Computed values

Compound  Space group  Method  Result
RuPd  P-3m1  DFT-LDA  average DOS within approximately ±0.2 eV of the Fermi level 1.131 states/eV per atom; avg. Fermi velocity v_F 3.806 10⁵ m/s
Mo2Ru3Ni  P-6m2  DFT-LDA  average DOS within approximately ±0.2 eV of the Fermi level 1.142 states/eV per atom; largest single-site spin moment (m_max) 0.000 Bohr magnetons
trigonal C2In2TiV3  P3m1  HSE  average DOS within approximately ±0.2 eV of the Fermi level 0.357 states/eV per atom
monoclinic N3Nb5Ti  Cm  vdW-DF3-opt2  average DOS within approximately ±0.2 eV of the Fermi level 0.351 states/eV per atom
cubic CuNiTiZn  F-43m  r2SCAN+rVV10  average DOS within approximately ±0.2 eV of the Fermi level 0.750 states/eV per atom; avg. Fermi velocity v_F 3.131 10⁵ m/s
cubic InMgNiRh  F-43m  HSE  average DOS within approximately ±0.2 eV of the Fermi level 0.403 states/eV per atom; avg. Fermi velocity v_F 5.721 10⁵ m/s
trigonal AgAl2Au2Mg  P-3m1  r2SCAN+SOC  average DOS within approximately ±0.2 eV of the Fermi level 0.223 states/eV per atom
tetragonal Fe2GeSiY  I4mm  PBEsol+SOC  average DOS within approximately ±0.2 eV of the Fermi level 0.974 states/eV per atom; largest single-site spin moment (m_max) 0.169 Bohr magnetons; magnitude of the largest atomic orbital magnetic moment 0.005 Bohr magnetons
tetragonal FeIr3  I4/mmm  HSE  average DOS within approximately ±0.2 eV of the Fermi level 0.441 states/eV per atom; degree of spin polarisation around E_F 0.66 %; largest single-site spin moment (m_max) 3.578 Bohr magnetons
tetragonal CdS2Sn  P4/mmm  optB88-vdW  average DOS within approximately ±0.2 eV of the Fermi level 0.177 states/eV per atom; avg. Fermi velocity v_F 6.629 10⁵ m/s
TiMo2  Fd-3m  optB88-vdW  average DOS within approximately ±0.2 eV of the Fermi level 0.603 states/eV per atom
tetragonal Cu4Sc3Ti  P4/mmm  SOGGA  average DOS within approximately ±0.2 eV of the Fermi level 0.849 states/eV per atom; degree of spin polarisation around E_F 16.17 %; largest single-site spin moment (m_max) 0.514 Bohr magnetons